DFT results

## AlPS4 [I222]
r2SCAN+rVV10 results
elastic stiffness constant C<sub>11</sub>: 131 GPa
elastic stiffness constant C<sub>12</sub>: 0.2 GPa
elastic stiffness constant C<sub>13</sub>: 8.2 GPa
elastic stiffness constant C<sub>22</sub>: 13.8 GPa
elastic stiffness constant C<sub>23</sub>: 11.0 GPa
elastic stiffness constant C<sub>33</sub>: 15.1 GPa

## Hf<sub>2</sub>V<sub>3</sub>Ir [R-3m]
r²SCAN results
elastic stiffness constant C<sub>11</sub>: 291 GPa
elastic stiffness constant C<sub>12</sub>: 132 GPa
elastic stiffness constant C<sub>13</sub>: 151 GPa
elastic stiffness constant C<sub>33</sub>: 336 GPa
elastic stiffness constant C<sub>44</sub>: 98.6 GPa
elastic stiffness constant C<sub>14</sub>: 14.3 GPa